{"compound": "6H-perovskite Ba3FeRu2O9", "system": "double counting: following, bands: pbesol, kelvin: 600, wavelength: 633", "method": "PBEsol+DMFT at 600 K with no U on the anions, paramagnetic, from the conductivity under 0.5 eV", "DMFT plasma energy from the partial conductivity sum rule with a cutoff of 0.5 eV [eV]": 2.16}